{"compound": "RuO2", "space_group": "P42/mnm", "system": "neutral Ru vacancy, removed Ru referred to the pure element", "method": "r2SCAN", "remark": "not checked against measurements; run without spin, though r2SCAN would give the crystal moments", "formation energy E_f [eV]": 3.80}